Calculated properties

formula	space group	system	method	remark	lowest eigenvalue of the saddle-point elastic dipole tensor relative to the orientation-averaged ground state (positive for lattice expansion) [eV]	intermediate principal value of the saddle-point elastic dipole tensor relative to the orientation-averaged ground state (positive = expansive) [eV]	highest principal value of the activation elastic dipole tensor (saddle point minus orientation-averaged ground state, positive for expansion) [eV]
quartz-type GeO2	-	zirconium hopping between interstitial positions, path: the lowest for long-range travel along one line, charge +2	DFT-PBEsol	not checked against measurements	-4.9	1.0	5.5
bixbyite Sc2O3	-	sulfur hopping between interstitial positions, path: the lowest for long-range travel, charge +2	DFT-PBEsol	a rival form or path lies close; not checked against measurements	-9.7	-6.7	11.3
alpha-BeO	-	chromium hopping between interstitial positions, path: the lowest for long-range travel, charge 0	DFT-HSE06	the supercell may bias an open shell's anisotropy; not checked against measurements	-14.1	-0.4	21.4
rhombohedral perovskite LaAlO3	-	iron hopping between interstitial positions, path: the lowest for long-range travel along one line, charge +3	DFT-HSE06	rough, as the host's stress is far from linear; a rival form or path lies close; the supercell may bias an open shell's anisotropy; not checked against measurements	-5.7	-2.1	28.4
cubic BAs	F-43m	Ar migration by the interstitial mechanism, path: the lowest for long-range travel, charge 0	DFT-HSE06	not checked against measurements	-4.4	-3.0	19.6
θ-Al2O3	C2/m, no. 12	zinc hopping between interstitial positions, path: the lowest for long-range travel along one line, charge 0	DFT-r2SCAN	a rival form or path lies close; not checked against measurements	0.5	2.4	14.0
Nb	Im-3m, no. 229	vacancy-mediated chromium diffusion on the niobium sublattice, path: the lowest for long-range travel	DFT-PBEsol	an unconfirmed saddle; this method missed its lab check	-0.7	5.3	5.3